A Ga atom (bonded to 4 O; 2.67 Å from the defect) at interstitial H (charge -1; as a hydroxyl; nearest metals Zn at 2.3 Å, Ga at 2.4 Å, Zn at 2.6 Å, Ga at 2.7 Å and Zn at 2.7 Å) in InGaZnO4 (amorphous) was studied in r2SCAN (remark: not checked against measurements; a learned potential made the glass; the structure isn't a minimum in HSE06; it may ionize in a larger cell; metals trap two of the electrons, and in HSE06 such forms are almost never as stable as charge +1; includes a lasting rearrangement of the glass; without the cell's charged background, about 0.2 eV higher per unit of positive charge; with the core hole its sign may differ), where its initial-state contribution to the Ga 1s binding energy shift from the average over Ga atoms in the defect-free film equals -0.12 eV and its ΔE_B(Ga 1s, initial state) with respect to the same site in the defect-free cell equals 0.09 eV.